First-principles data

Formula; Symmetry; System; Functional; Remark; Substitutional energy [eV]
Hf2S; P63/mmc; Ir substituting for Hf, 1 in 16; HSE06 hybrid DFT; doubtful: it includes the strain energy of another functional's geometry; 0.8
PbCdI4; C2/m, monoclinic; aluminum substituting for cadmium, 1/6 substitution; r2SCAN+D3(BJ); -; 1.3
hexagonal perovskite Ba5Nb4O15; -; antimony substituting for niobium (3-fold site), 1/4 substitution; r2SCAN meta-GGA; -; 5.7
PbCd4S3Se2; C2/m, monoclinic; zinc substituting for cadmium (next to 3 S and 3 Se), 1/12 substitution; PET-OMat-S (machine-learned potential); -; 0.1
Cu3Au-type VPt3; -; strontium substituting for vanadium, 1/8 substitution; HSE06 hybrid DFT; -; 3.0
TeS2; C2, monoclinic; selenium substituting for sulfur, 1/16 substitution; r2SCAN+D3(BJ); -; 0.1
Pd8SnAs2; P-1, triclinic; gold substituting for palladium (13-fold site), 1/24 substitution; vdW-DF2; doubtful: it includes the strain energy of another functional's geometry; 0.3
Ir3Sn7; Im-3m; Ni substituting for Ir, 1 in 12; r2SCAN meta-GGA; -; 1.3
L10 NiFe; P4/mmm, tetragonal; arsenic substituting for iron, 1/16 substitution; r2SCAN+rVV10; doubtful: it includes the strain energy of another functional's geometry; 0.0
Sr3Bi2Se6; R-3m, rhombohedral; germanium substituting for bismuth, 1/6 substitution; PET-OMat-S+D3(BJ) (machine-learned potential); -; 0.8
Mg3ZnO4; Imm2, orthorhombic; gallium substituting for zinc, 1/4 substitution; r2SCAN+D4; -; 1.1
Nb3Si2; P4/mbm; Zn substituting for Nb (6-fold site), 1 in 18; r2SCAN meta-GGA; -; 2.6
Ni2AuSn4; R-3m; Zn substituting for Ni, 1 in 8; AM05; doubtful: it includes the strain energy of another functional's geometry; 1.0
InGa4Al3P8; P-42m, tetragonal; antimony substituting for phosphorus (next to 1 Al, 2 Ga and 1 In), 1/16 substitution; r2SCAN+D3(BJ)-ATM; -; 1.2
Ta5Te2; -; antimony substituting for tantalum (next to 13 Ta and 1 Te) in a sheet, 1/20 substitution; r2SCAN meta-GGA; doubtful; 0.7
V3Co; Pm-3n; W substituting for V, 1 in 24; GAM; doubtful: it includes the strain energy of another functional's geometry; 0.5
Mg8Ag2In; Imm2; Ga substituting for In, 1 in 4; DFT (PBEsol); -; -0.2
Hf5TaC4N2; P-3m1, trigonal; zirconium substituting for hafnium (site 3 of 3), 1/15 substitution; r2SCAN+D3(BJ)-ATM; -; 0.0
chalcopyrite AgGaSe2; I-42d, tetragonal; gold substituting for gallium, 1/8 substitution; PET-OMat-S+D3(BJ) (machine-learned potential); -; 2.4
MgHfRhGa; F-43m, cubic; zinc substituting for gallium, 1/8 substitution; PET-MAD-S 1.6 (machine-learned potential); -; 0.1
Pd2MnTe4; I41/amd, tetragonal; arsenic substituting for tellurium, 1/16 substitution; BEEF-vdW; doubtful: it includes the strain energy of another functional's geometry; 0.5
In4Ga4Se7Te; Pm; Zn substituting for In (site 1 of 4), 1 in 8; PET-OMat-S+D3(BJ) (machine-learned potential); -; 0.3
Zr2MoGe2; P4/mbm, tetragonal; titanium substituting for zirconium, 1/12 substitution; r2SCAN meta-GGA; -; 0.6
CaAg6Ga4; P-6m2, hexagonal; gold substituting for silver (10-fold site), 1/18 substitution; HSE06 hybrid DFT; doubtful: it includes the strain energy of another functional's geometry; -0.5
α-YSF; P4/nmm, tetragonal; tellurium substituting for sulfur, 1/8 substitution; r2SCAN+rVV10; -; 2.5
Ca2IrNi4Sb3; C222, orthorhombic; germanium substituting for antimony (4-fold site), 1/9 substitution; HSE06 hybrid DFT; doubtful: it includes the strain energy of another functional's geometry; 0.3
Ti4Pt3NiGe4; Amm2, orthorhombic; antimony substituting for germanium (next to 4 Pt), 1/8 substitution; PET-MAD-S 1.6 (machine-learned potential); -; 0.3
WPt2; Immm, orthorhombic; silver substituting for tungsten, 1/9 substitution; N12; doubtful; 1.6
Ti4VN4; I4/m, tetragonal; niobium substituting for vanadium, 1/4 substitution; HSE06 hybrid DFT; doubtful: it includes the strain energy of another functional's geometry; 0.2
hexagonal GaTe; P63/mmc; Pb substituting for Te, 1 in 16; r2SCAN+rVV10; doubtful; 2.3
ZrNiCuAl; P-3m1; Hg substituting for Al (next to 6 Ni), 1 in 8; r2SCAN+rVV10+SOC; -; 1.4
Ti3AlC2; P63/mmc, hexagonal; antimony substituting for aluminum, 1/8 substitution; HSE06 hybrid DFT; -; -0.6